{"formula": "AlMe3 adsorbed on aminated monoclinic HfO2(001), with 3.8 bridging NH2 and 3.8 bridging OH per nm²", "case": "coverage 0.95 per nm², intact", "xc": "r²SCAN+rVV10", "remark": "the surface is metastable, as it has a lower form", "minimum Al-O distance between adsorbate Al and surface O [angstrom]": 1.89, "maximum change in Al–C bond length upon adsorption [angstrom]": 0.055, "maximum change in C–H bond length upon adsorption [angstrom]": 0.014}
{"formula": "Ru (0001), bare", "case": "reaction MoCl5 → MoCl4* + Cl*, 1.01 nm² cell, gas at 10 Pa", "xc": "transition-state theory on rev-vdW-DF2//r²SCAN+rVV10", "remark": "this method missed its lab check on sticking probabilities", "log10 of net reaction events per site per second at 150 °C, disregarding competing reactions": 4.2, "log10 of net reaction events per site per second at 250 °C, disregarding competing reactions": 4.1, "log10 of net reaction events per site per second at 350 °C, disregarding competing reactions": 4.1, "log10 of net reaction events per site per second at 450 °C, disregarding competing reactions": 4.0}